crystal & symmetry & case & measured & method & remark & result \\
\hline
ZrTaNb & P3m1 & - & - & TASK & - & density of states N(E) averaged over approximately E$_F$ ± 0.2 eV 1.193 states/eV per atom; avg. Fermi velocity v$_F$ 3.277 10⁵ m/s \\
hcp ruthenium & No. 194 & -1.5% uniaxial strain along [0001] & - & DFT-LDA & without LO-TO splitting & top zone-centre optical mode 292 cm^-1 \\
BaB2ZrS3O3 & P1 & - & - & DFT-LDA & - & calculated E$_g$ 2.22 eV \\
rhombohedral Mg$_2$SCl$_2$ & No. 166 & - & - & DFT-LDA & - & incompressibility 42 GPa \\
L12 FeNi$_3$ & No. 221 & - & saturation moment per atom 1.22 μB (single crystal, 300 K, atomically ordered, volume magnetization) & LAK & - & net spin moment 1.37 μB/atom \\
trigonal Ti$_6$O & No. 162 & - & - & r2SCAN meta-GGA & - & E$_{form}$ -0.89 eV per atom \\
Ta6Te3S & Amm2 & -2% uniaxial strain along [010] & - & HSE06+D3(BJ) & - & volume 19.6 Å³ per atom \\
Mg2BiAsP2 & P1 & - & - & DFT (PBEsol) & - & calculated E$_g$ 0.67 eV \\
tetragonal Al$_2$Se$_5$ & No. 87 & +2% uniaxial strain along [100], other dimensions held & - & DFT (PBEsol) & - & lowest Γ-point phonon frequency excluding acoustic modes (imaginary reported as negative) 97.67 cm^-1; mean high-frequency relative permittivity 9.892; n$_∞$ (orientational average) 3.145 \\
Ca2Pd2Cu & Immm & - & - & rev-vdW-DF2 & doubtful: it includes the strain energy of another functional's geometry & E$_{form}$ -0.56 eV per atom \\
beta-gallium oxide & - & +3% biaxial strain in the (010) plane, other dimensions held & unstrained Ga2O3 (C2/m): electronic permittivity 3.72 (square of refractive index), refractive index 1.84 (single crystal, at 980 nm, lower of two values) & r2SCAN meta-GGA & - & lowest Γ-point phonon frequency excluding acoustic modes (imaginary reported as negative) 107.2 cm^-1; mean high-frequency relative permittivity 3.891; n$_∞$ (orientational average) 1.973 \\
orthorhombic Sn$_2$CaSe$_3$ & No. 71 & - & - & DFT-LDA & - & polycrystalline transverse sound velocity 2.440 km s⁻¹; Debye temperature from elastic wave velocities 273.9 K \\